DFT results

monoclinic CsAgHfTe3 (P2_1/m), tellurium vacancy (V_Te), site 2e at 0.53 0.25 0.87, in the growth that favours it most
functional: r2SCAN+rVV10 with HSE06 band edges
remark: further charges may be stable
E_form (EF at midgap): 2.00 eV

cubic Lu2O3 (Ia-3), lutetium-site zirconium (Zr_Lu), site 8a at 0 0 0
functional: r2SCAN with HSE06 band edges
remark: further charges may be stable
transition level ε(0/+) measured from the VBM: 4.38 eV
transition level ε(0/+) measured down from the CBM: 0.98 eV

orthorhombic Ba6Bi2Te3O18 (Immm), (011) facet, terminated by Ba over O and 2 O, from the bulk band edges
functional: r²SCAN
CBM depth below vacuum: 1.35 eV

monoclinic Mg2VO3(PO4) (Cm), neutral phosphorus vacancy (Vac_P), P-rich
functional: r²SCAN
energy of formation: 11.85 eV

orthorhombic Ba2Sn (Pnma), tin-site boron (B_Sn), in the growth that favours it most
functional: r2SCAN with HSE06 band edges
charge-state +3 formation energy (EF at the VB maximum): 2.81 eV
charge-state +2 formation energy (EF at the VB maximum): 2.29 eV
charge-state +1 formation energy (EF at the VB maximum): 2.31 eV
charge-state -1 formation energy (EF at the VB maximum): 2.92 eV

monoclinic HfO2 (P21/c), Sn on Hf's site next to a vacancy of O
functional: HSE06
complex binding energy (isolated defects minus complex) for Fermi level at the host's own trapped hole's level: 0.32 eV
complex binding energy (isolated defects minus complex) for EF = Ev + Eg/2: 0.38 eV
complex binding energy (isolated defects minus complex) for n-type limit, EF = Ec: 0.92 eV
complex binding energy (isolated defects minus complex) for neutral defects: 1.99 eV

columbite-type ZnV2O6, zinc vacancy (Vac_Zn), in the growth that favours it most
functional: r2SCAN with HSE06 band edges
remark: further charges may be stable
charge-state +4 formation energy (EF at the VB maximum): -0.76 eV
charge-state +3 formation energy (EF at the VB maximum): -0.11 eV
charge-state +2 formation energy (EF at the VB maximum): 0.49 eV
charge-state +1 formation energy (EF at the VB maximum): 2.10 eV
charge-state 0 formation energy (EF at the VB maximum): 3.81 eV
charge-state -2 formation energy (EF at the VB maximum): 5.69 eV

monoclinic TlSbP2S6 (P2_1), hydrogen in an interstitial position (H_i), in the growth that favours it most
functional: r2SCAN+rVV10 with HSE06 band edges
remark: further charges may be stable
E_form (EF at midgap): 1.20 eV